Compound	Symmetry	System	Method	Remark	Result
rhombohedral BiC3InN6	R3c, no. 161	-	MACE-MPA-0 (machine-learned potential)	-	arithmetic mean of the Voigt and Reuss shear moduli 16.47 GPa; Hill-averaged Young's modulus 45.61 GPa; single-crystal elastic constant C11 61.63 GPa; single-crystal elastic constant C12 47.88 GPa; single-crystal elastic constant C13 58.31 GPa; single-crystal elastic constant C33 240.2 GPa
monoclinic Ge2Si2V3W	Pm, no. 6	+4.5% shear deformation between [010] and [100]	optB88-vdW	-	density of states N(E) averaged over approximately E_F ± 0.2 eV 0.648 states/eV per atom; strain energy 0.206 meV per atom; τ_shear 0.228 GPa
trigonal AlGa3N5PSc2	P3, no. 143	-	DFT (PBE)	-	hole conductivity effective mass (directional harmonic mean) 0.600 mₑ
rhombohedral HfLi2MoO6	R-3, no. 148	-	WC	-	calculated bandgap 2.20 eV
triclinic Fe3Ge5K2O14	P-1, no. 2	-	PBE+U	-	volume 13.9 A^3/atom
trigonal AlGaInP3	P3m1, no. 156	-	DFT (PBEsol)	-	conduction-band effective mass 0.13 mₑ
orthorhombic As2B3GaN2	Imm2, no. 44	-	PBE+D3(BJ)	doubtful: the gap is so narrow that the bands may be crossed or inverted	calculated direct band gap 0.918 eV
orthorhombic AlAsBiIn	Pmm2, no. 25	+3.6% shear deformation between [010] and [001]	MACE-MPA-0+D3(BJ) (machine-learned potential)	-	strain energy 2.454 meV per atom; τ_shear 0.706 GPa
K2ZrWO6	P4/mmm	-	PET-OMat-S (machine-learned potential)	-	single-crystal elastic constant C44 74.56 GPa; Poisson's ratio (Voigt–Reuss–Hill average) 0.232; longitudinal sound velocity v_l (polycrystalline) 7.083 km/s; polycrystalline transverse sound velocity 4.184 km/s; θ_D^el 576.0 K
Heusler ZrCu2Al	Fm-3m	-	DFT (PBEsol)	-	volume 14.8 A^3/atom
tetragonal hafnium silicate	I4_1md, no. 109	-	PBEsol+U	-	conduction-band effective mass 0.47 mₑ
ordered Sb2Se0.5Te2.5	-	2D slab, strained +2% along both in-plane axes	PBE0@PBE	-	calculated direct band gap 1.775 eV
trigonal Cd3S5SeZn3	P3m1, no. 156	-	r2SCAN meta-GGA	doubtful: it includes the strain energy of another functional's geometry	enthalpy of formation -0.84 eV per atom
trigonal AlNbTe2	P-3m1, no. 164	-	MACE-MPA-0 (machine-learned potential)	-	volume 24.2 A^3/atom
D03 Fe3Ga	-	-	r2SCAN meta-GGA	-	net magnetic moment μ 1.91 Bohr magnetons per atom
Sn2GeSi	P3m1	+1.5% biaxial strain in the (0001) plane	DFT (PBE)	-	lattice strain Δd/d_0 of the (0001) planes -0.597 %